Calculated properties

hexagonal perovskite Ba5Nb4O15, gap: HSE06, wavelength: 589, thickness: 500 by r2SCAN => theoretical Kane energy E_P of the lowest direct interband transition 0.02 eV
tetragonal CuHg2AlS4 in I-4, gap: HSE06, wavelength: 589, thickness: 500 by r2SCAN => theoretical Kane energy E_P of the lowest direct interband transition 2.66 eV
cubic Mg3NF3 in Pm-3m, gap: HSE06, wavelength: 589, thickness: 500 by r2SCAN => theoretical Kane energy E_P of the lowest direct interband transition 5.50 eV
ThTaN3 in Pnma, gap: HSE06, wavelength: 589, thickness: 500 by r2SCAN => theoretical Kane energy E_P of the lowest direct interband transition 0.87 eV
orthorhombic Ca2PN3 in Cmce, gap: HSE06, wavelength: 589, thickness: 500 by r2SCAN => theoretical Kane energy E_P of the lowest direct interband transition 0.00 eV
rhombohedral Sr14Sn3As12 in R3, gap: HSE06, wavelength: 589, thickness: 500 by r2SCAN => theoretical Kane energy E_P of the lowest direct interband transition 0.10 eV
monoclinic lithium zirconate in C2/c, gap: HSE06, wavelength: 589, thickness: 500 by r2SCAN => theoretical Kane energy E_P of the lowest direct interband transition 0.05 eV
tetragonal Ga2MoO6 in P4_2/mnm, gap: HSE06, wavelength: 589, thickness: 500 by r2SCAN => theoretical Kane energy E_P of the lowest direct interband transition 0.00 eV